Simulation summary

Q: What does LAK with a full core hole on r2SCAN geometries give for an O atom (neighbours Ga at 1.83 Å (which has 4 O), In at 2.11 Å (6 O), In at 2.18 Å (6 O), In at 2.27 Å (6 O)) in amorphous form of InGaZnO4 (quenched sample no. 5, free of defects, convolved with a 1 eV broadening function, energies calibrated on the observed peak of ZnO) (remark: such values missed their lab check; a learned potential made the glass)?
A: The onset energy of the oxygen K-edge NEXAFS spectrum at the 0.25 Mb level is 532.50 eV, the centre of gravity of the oxygen K-edge X-ray absorption spectrum over 528–548 eV is 538.68 eV, the E_peak (O K-edge XAS, peak 1 of 2) is 533.9 eV and the energy of the 2nd of 2 peaks in the O K-edge XANES is 538.0 eV.